Crystal  Space group  Theory  Result
AsMg4Pd3  R-3m  DFT-r2SCAN  closest Mg–Pd contact distance 2.69 Å; closest Mg–As contact distance 2.80 Å
CaNiIn4  Pmma  DFT-r2SCAN  closest Ni–In contact distance 2.54 Å; closest Ca–Ni contact distance 3.08 Å
Br6Cs2GaTi  Immm  r2SCAN+U+rVV10  closest Ti–Br contact distance 2.59 Å; closest Ga–Br contact distance 2.93 Å; closest Cs–Br contact distance 3.89 Å
C2IrZr4  Cmcm  DFT-r2SCAN  closest Zr–C contact distance 2.29 Å; closest Zr–Ir contact distance 2.62 Å
AlHS2  Cmc21  r2SCAN+rVV10  closest H–S contact distance 1.35 Å; closest Al–S contact distance 2.40 Å
Ag3InS3  P21/c  DFT-r2SCAN  closest In–S contact distance 2.42 Å; closest Ag–S contact distance 2.45 Å
(NH4)2Zn5(HPO3)6·4H2O  P-1  r2SCAN+rVV10  closest H–O contact distance 0.97 Å; closest N–H contact distance 1.03 Å; closest H–P contact distance 1.39 Å; closest P–O contact distance 1.52 Å; closest Zn–O contact distance 1.91 Å
La6PtZn5  Cmmm  DFT-r2SCAN  closest La–Pt contact distance 3.15 Å; closest La–Zn contact distance 3.15 Å
Mo4Nb5Ni  P4/mmm  DFT-r2SCAN  closest Nb–Ni contact distance 2.72 Å; closest Nb–Mo contact distance 2.74 Å
C16H12BrClO2S  P-1  r2SCAN+rVV10  closest C–H contact distance 1.08 Å; nearest-neighbour spacing d(C–C) 1.37 Å; closest C–O contact distance 1.37 Å; closest O–S contact distance 1.50 Å; closest C–Cl contact distance 1.74 Å; closest C–Br contact distance 1.90 Å
CaO10Si4V  P4/ncc  r2SCAN+U  closest Si–O contact distance 1.59 Å; closest V–O contact distance 2.04 Å; closest Ca–O contact distance 2.35 Å
CmB4O8  C2/c  DFT-r2SCAN  closest B–O contact distance 1.43 Å; closest curium–oxygen separation 2.35 Å